First-principles data

bond scission of adsorbed CHOH that gives HCO* and H* on ruthenium (10-11) | optB88-vdW//rev-vdW-DF2 (remark: not checked against measurements) | reaction energy (each species adsorbed separately) -0.98 eV